First-principles data

Q: What does RPBE give for Sc diffusion along the Σ5 (310)[001] symmetric tilt grain boundary in fcc Rh (remark: the same calculation in r2SCAN missed its lab check)?
A: The E(substitutional Sc) − E(most stable Sc state there) is 0.00 eV, the energy of substitutional Sc paired with an Rh-site vacancy, relative to the lowest-energy Sc state there is 1.10 eV and the E(Sc interstitial or interstitialcy) − E(most stable Sc state there) is 0.84 eV.